First-principles data

According to BEEF-vdW on rev-vdW-DF2 geometries, an ordered monolayer of the sulfonic acid C12H26O3S (R-SO3H → RSO3* + ½ H2, R = dodecyl) on clean Cu(100) (4.51 molecules/nm², 2 per cell) (remark: not checked against measurements) has a ΔE_rxn per molecule (vs uncoated surface + gas, negative if favourable) of -1.88 eV and a work function of the bare surface of 4.73 eV.